First-principles data

Formula; Case; Functional; Remark; Result
epitaxial Mo strained to the in-plane lattice of Rh(100); -; rev-vdW-DF2; the same calculation in r2SCAN+rVV10 missed its lab check on wetting; "energy cost per film atom of growing monolayer 1 from strain-free bulk metal (negative when wetting is favoured) 0.24 eV; ΔE per atom for adding monolayer 2 from unstrained bulk metal 0.02 eV; γ(1 ML/substrate) − γ(bare substrate), with μ_metal = E_bulk 0.54 J m-2; first-layer binding energy per atom with respect to isolated gas-phase atoms (positive if bound) 6.52 eV; ΔE_bury per atom (first ML beneath one substrate layer) -0.94 eV"
zinc-blende BP; substitutional zirconium impurity at the boron site, off-centre Zr configuration with q = +1, phonon–electron scattering omitted; r²SCAN + T-matrix and Boltzmann transport; this method missed its lab check on dopants that give free carriers; "number density of defects degrading the 300 K lattice thermal conductivity by 10% 9.1e+17 cm^-3; number density of defects degrading the 300 K lattice thermal conductivity by 50% 2e+19 cm^-3"